Within r2SCAN, Ag2CuPO4(112) in No. 1 is found to have a surface energy per unit area of 0.5 J m-2.

Within r2SCAN, Ti2GaAl(211) in No. 123 is found to have a surface energy per unit area of 1.9 J m-2.

Within r2SCAN, NiGaSn(111) in No. 64 (no spin) is found to have a surface energy per unit area of 0.8 J m-2.

Within r2SCAN, G-phase Zr6Pd16Si7(211) is found to have a surface energy per unit area of 1.9 J m-2.